DFT results

Crystal & System & Functional & Shortest Al-Ir bond length at the antisite atom [Å] & Nearest-neighbour Al-Al distance of the antisite atom [Å] & QTAIM charge of the Al antisite atom [e] & Volume of the Voronoi cell centred on the Al antisite atom [Å3] \\
\hline
Al_Ir at the Σ5 (310)[001] STGB of CsCl-type IrAl & lowest-energy site, one antisite per 0.85 nm² & r2SCAN & 2.41 & 2.64 & 1.72 & 15.3 \\